{"compound": "the reaction Ir(cod)(Cp)* + O* → Ir(cyclo[CCH2CH2CHCHCH2CH2CH])(Cp)* + OH* on Ir(211) precovered with 7.7 O per nm²", "system": "1.82 nm² cell, cod: 1,5-cyclooctadiene", "method": "r²SCAN+rVV10//rev-vdW-DF2", "remark": "the same calculation in rev-vdW-DF2 missed its lab check on clean surfaces' barriers", "activation energy relative to the separately adsorbed reactants [eV]": 1.00}
{"compound": "reaction RuCp2* + H* → Ru(Cp)* + CpH* on Al-terminated RuAl(100) precovered with 16.1 H per nm²", "system": "1.61 nm² surface supercell", "method": "optB88-vdW//rev-vdW-DF2", "remark": "the same calculation in rev-vdW-DF2 missed its lab check on clean surfaces' barriers; the layer rearranges into a higher form than its reference, and a lower one may exist; DFT didn't follow the whole path", "activation energy relative to the separately adsorbed reactants [eV]": 1.59}
{"compound": "reaction between adsorbed cyclopentadienyl and an adsorbed oxygen atom on rhodium (100) giving cyclo[CCHCHCHCH] and OH (both adsorbed)", "method": "r²SCAN+rVV10//rev-vdW-DF2", "remark": "the same calculation in rev-vdW-DF2 missed its lab check", "activation energy relative to the separately adsorbed reactants [eV]": 1.32}
{"compound": "the reaction Hf(CH3)* + H* → Hf* + CH4* on Si-terminated HfSi(210) (axes b < c < a)", "method": "r²SCAN+rVV10//rev-vdW-DF2", "remark": "the same calculation in rev-vdW-DF2 missed its lab check; the saddle is only one stage's, and another may be higher; a lower minimum lies just before the saddle; DFT didn't follow the whole path", "activation energy relative to the separately adsorbed reactants [eV]": 0.86}